At the HSE level, tetragonal (P42/nmc) Hf0.5Zr0.5O2 with Lu on 6.25% of the cation sites and Ta on 6.25% of the cation sites (stress-free, one quasi-random Hf14Zr14Lu2Ta2O64 cell) (remark: not checked against measurements; the tetragonal cell is distorted, and is tetragonal only on average) shows an average high-frequency dielectric constant ε∞ of 4.55.
According to r²SCAN, Lu-doped, O-deficient tetragonal ZrO2 (P42/nmc) with Lu on 6.25% of cation sites and compensating vacancies on 1.56% of O sites (epitaxial constraint: polar phase (001), biaxial strain -2%, orientation of lowest energy for this phase, 1 SQS, Zr30Lu2O63) (remark: not checked against measurements) has an average high-frequency dielectric constant ε∞ of 5.03.
At the DFT-LDA level, tetragonal (P42/nmc) Hf0.5Zr0.5O2 with Y on 6.25% of the cation sites and compensating vacancies on 1.56% of the O sites (clamped to the polar phase's (111) plane at -2% biaxial strain, in its own lowest orientation, one quasi-random Hf15Zr15Y2O63 cell) (remark: not checked against measurements) shows an average high-frequency dielectric constant ε∞ of 5.32.
According to r²SCAN, Ni-doped, O-deficient tetragonal HfO2 (P42/nmc) with Ni on 9.38% of cation sites and compensating vacancies on 4.69% of O sites (no applied stress, one SQS realization with cell contents Hf29Ni3O61) (remark: not checked against measurements; the tetragonal cell is distorted, and is tetragonal only on average) has an average high-frequency dielectric constant ε∞ of 4.71.
At the GGA-PBEsol level, tetragonal P42/nmc HfO2 with La and Ta substituting 6.25% and 6.25% of the cations, respectively (no applied stress, one SQS realization with cell contents Hf28La2Ta2O64) (remark: not checked against measurements; the tetragonal cell is distorted, and is tetragonal only on average) shows an average high-frequency dielectric constant ε∞ of 5.19.
At the DFT-LDA level, tetragonal (P42/nmc) Hf0.5Zr0.5O2 with Ca on 6.25% of the cation sites and W on 6.25% of the cation sites (stress-free, one quasi-random Hf14Zr14Ca2W2O64 cell) (remark: not checked against measurements; the tetragonal cell is distorted, and is tetragonal only on average) shows an average high-frequency dielectric constant ε∞ of 5.40.
According to HSE, polar orthorhombic (Pca21) ZrO2 with La on 3.12% of the cation sites, Ga on 3.12% of the cation sites and compensating vacancies on 1.56% of the O sites (stress-free, one quasi-random Zr30LaGaO63 cell) (remark: not checked against measurements) has an average high-frequency dielectric constant ε∞ of 4.65.
According to r²SCAN+rVV10, P42/nmc HfO2 containing 12.5 cation% La, 6.25 cation% Ce and compensating vacancies on 3.12% of O sites (no applied stress, one SQS realization with cell contents Hf26La4Ce2O62) (remark: not checked against measurements; the tetragonal cell is distorted, and is tetragonal only on average; the cell is held, and may deform if free) has an average high-frequency dielectric constant ε∞ of 4.85.
According to r²SCAN, In-doped, O-deficient tetragonal ZrO2 (P42/nmc) with In on 6.25% of cation sites and compensating vacancies on 1.56% of O sites (epitaxial constraint: polar phase (111), biaxial strain -2%, orientation of lowest energy for this phase, 1 SQS, Zr30In2O63) (remark: not checked against measurements; the tetragonal cell is distorted, and is tetragonal only on average) has an average high-frequency dielectric constant ε∞ of 4.98.
According to DFT-LDA, In-doped, O-deficient tetragonal Hf0.5Zr0.5O2 (P42/nmc) with In on 18.8% of cation sites and compensating vacancies on 4.69% of O sites (no applied stress, one SQS realization with cell contents Hf13Zr13In6O61) (remark: not checked against measurements; the tetragonal cell is distorted, and is tetragonal only on average; nearer to cubic than to tetragonal) has an average high-frequency dielectric constant ε∞ of 5.26.
According to r²SCAN+rVV10, the polar Pca2₁ phase of HfO2 with 18.8 cat.% Sb and compensating vacancies on 4.69% of O sites (no applied stress, one SQS realization with cell contents Hf26Sb6O61) (remark: not checked against measurements) has an average high-frequency dielectric constant ε∞ of 5.03.
According to r²SCAN+rVV10, the polar Pca2₁ phase of Hf0.5Zr0.5O2 with 6.25 cat.% Er and compensating vacancies on 1.56% of O sites (no applied stress, one SQS realization with cell contents Hf15Zr15Er2O63) (remark: not checked against measurements) has an average high-frequency dielectric constant ε∞ of 4.83.
At the DFT-LDA level, In-Ta co-doped m-HfO2 (P21/c), 6.25 cat% In and 6.25 cat% Ta (no applied stress, one SQS realization with cell contents Hf28In2Ta2O64) (remark: not checked against measurements) shows an average high-frequency dielectric constant ε∞ of 5.04.
According to r²SCAN, monoclinic (P21/c) Hf0.5Zr0.5O2 where Al and Ce occupy 6.25% and 3.12% of the cation sites and compensating vacancies occupy 1.56% of the O sites (no applied stress, one SQS realization with cell contents Zr15Hf14Al2CeO63) (remark: not checked against measurements) has an average high-frequency dielectric constant ε∞ of 4.69.
At the r²SCAN+rVV10 level, Ti-doped tetragonal HfO2 (P42/nmc) with 6.25% of the cation sites substituted (epitaxial constraint: polar phase (001), biaxial strain -3%, orientation of lowest energy for this phase, 1 SQS, Hf30Ti2O64) (remark: not checked against measurements; the tetragonal cell is distorted, and is tetragonal only on average) shows an average high-frequency dielectric constant ε∞ of 4.79.
According to GGA-PBEsol, Ca-doped, O-deficient tetragonal Hf0.5Zr0.5O2 (P42/nmc) with Ca on 9.38% of cation sites and compensating vacancies on 4.69% of O sites (no applied stress, one SQS realization with cell contents Zr15Hf14Ca3O61) (remark: not checked against measurements; the tetragonal cell is distorted, and is tetragonal only on average; nearer to cubic than to tetragonal) has an average high-frequency dielectric constant ε∞ of 5.14.
According to GGA-PBEsol, Bi-doped, O-deficient tetragonal Hf0.5Zr0.5O2 (P42/nmc) with Bi on 18.8% of cation sites and compensating vacancies on 4.69% of O sites (no applied stress, one SQS realization with cell contents Hf13Zr13Bi6O61) (remark: not checked against measurements; the tetragonal cell is distorted, and is tetragonal only on average) has an average high-frequency dielectric constant ε∞ of 5.69.
At the HSE level, polar orthorhombic (Pca21) HfO2 with B on 6.25% of the cation sites and compensating vacancies on 1.56% of the O sites (stress-free, one quasi-random Hf30B2O63 cell) (remark: not checked against measurements) shows an average high-frequency dielectric constant ε∞ of 4.27.
According to r²SCAN, polar orthorhombic (Pca21) ZrO2 with S on 6.25% of the anion sites (Zr32O60S4 supercell, cell shape and volume relaxed to zero stress) (remark: not checked against measurements) has an average high-frequency dielectric constant ε∞ of 5.51.
At the r²SCAN+rVV10 level, Si-doped tetragonal Hf0.5Zr0.5O2 (P42/nmc) with 6.25% of the cation sites substituted (epitaxial constraint: polar phase (001), biaxial strain 0%, orientation of lowest energy for this phase, 1 SQS, Hf15Zr15Si2O64) (remark: not checked against measurements; the tetragonal cell is distorted, and is tetragonal only on average) shows an average high-frequency dielectric constant ε∞ of 4.76.
At the r²SCAN+rVV10 level, tetragonal P42/nmc Hf0.5Zr0.5O2 with Al and Ta substituting 6.25% and 6.25% of the cations, respectively (no applied stress, one SQS realization with cell contents Hf14Zr14Al2Ta2O64) (remark: not checked against measurements; the tetragonal cell is distorted, and is tetragonal only on average) shows an average high-frequency dielectric constant ε∞ of 4.81.
At the r²SCAN+rVV10 level, V-doped m-ZrO2 (space group P21/c), 12.5% V and 3.12% charge-compensating vacancies on the cation sites (no applied stress, one SQS realization with cell contents Zr27V4O64) (remark: not checked against measurements) shows an average high-frequency dielectric constant ε∞ of 5.08.
At the r²SCAN+rVV10 level, Al-doped, O-deficient tetragonal HfO2 (P42/nmc) with Al on 12.5% of cation sites and compensating vacancies on 3.12% of O sites (epitaxial constraint: polar phase (001), biaxial strain -2%, orientation of lowest energy for this phase, 1 SQS, Hf28Al4O62) (remark: not checked against measurements; the tetragonal cell is distorted, and is tetragonal only on average) shows an average high-frequency dielectric constant ε∞ of 4.47.
At the DFT-LDA level, Sr-Mo co-doped m-ZrO2 (P21/c), 6.25 cat% Sr and 6.25 cat% Mo (no applied stress, one SQS realization with cell contents Zr28Sr2Mo2O64) (remark: not checked against measurements) shows an average high-frequency dielectric constant ε∞ of 5.54.
According to HSE, the polar Pca2₁ phase of ZrO2 with 12.5 cat.% Cr and compensating vacancies on 3.12% of O sites (no applied stress, one SQS realization with cell contents Zr28Cr4O62) (remark: not checked against measurements) has an average high-frequency dielectric constant ε∞ of 4.69.
According to r²SCAN, monoclinic (P21/c) Hf0.5Zr0.5O2 with V on 12.5% of the cation sites and compensating vacancies on 3.12% of the cation sites (stress-free, one quasi-random Zr14Hf13V4O64 cell) (remark: not checked against measurements) has an average high-frequency dielectric constant ε∞ of 4.94.
According to GGA-PBEsol, polar orthorhombic (Pca21) HfO2 with Ta on 12.5% of the cation sites and compensating vacancies on 3.12% of the cation sites (stress-free, one quasi-random Hf27Ta4O64 cell) (remark: not checked against measurements) has an average high-frequency dielectric constant ε∞ of 5.26.
At the r²SCAN+rVV10 level, tetragonal (P42/nmc) HfO2 with Ca on 3.12% of the cation sites and compensating vacancies on 1.56% of the O sites (clamped to the polar phase's (111) plane at -2% biaxial strain, in its own lowest orientation, one quasi-random Hf31CaO63 cell) (remark: not checked against measurements; the tetragonal cell is distorted, and is tetragonal only on average) shows an average high-frequency dielectric constant ε∞ of 4.58.
At the r²SCAN+rVV10 level, charge-compensated Gd/Ga co-doped polar orthorhombic Hf0.5Zr0.5O2 (Pca2_1) with Gd on 6.25% and Ga on 6.25% of cation sites and vacancies on 3.12% of O sites (no applied stress, one SQS realization with cell contents Hf14Zr14Gd2Ga2O62) (remark: not checked against measurements) shows an average high-frequency dielectric constant ε∞ of 4.77.
At the r²SCAN level, ZrO2 in its polar orthorhombic Pca2₁ form with Ge replacing 12.5% of the cations, the dopants placed on neighbouring sites (Zr28Ge4O64 supercell, cell shape and volume relaxed to zero stress) (remark: not checked against measurements) shows an average high-frequency dielectric constant ε∞ of 4.93.
At the GGA-PBEsol level, tetragonal (P42/nmc) ZrO2 with Sm on 18.8% of the cation sites and compensating vacancies on 4.69% of the O sites (stress-free, one quasi-random Zr26Sm6O61 cell) (remark: not checked against measurements; the tetragonal cell is distorted, and is tetragonal only on average; the cell is held, and may deform if free; nearer to cubic than to tetragonal) shows an average high-frequency dielectric constant ε∞ of 5.36.
According to DFT-LDA, tetragonal ZrO2 (P42/nmc) whose O sites are 3.12% vacant, uncompensated (Zr32O62 supercell, cell shape and volume relaxed to zero stress) (remark: not checked against measurements) has an average high-frequency dielectric constant ε∞ of 6.28.